Calculated properties

gas-phase reaction MoO2(acac)2 + cyclo[NHSiH2NHSiH2] → MoO(cyclo[NSiH2NHSiH2])(acac)2(OH), second reactant: a molecular model of a silazane ring of two Si; surface modeled: silicon nitride; acac: acetylacetonate; r2SCAN-D4//ωB97X-D3(BJ) (ωB97X-V for some structures) (remark: not checked against measurements; a structure keeps a stray imaginary mode); enthalpy change from reactants to products at 298 K 7.1 kJ mol⁻¹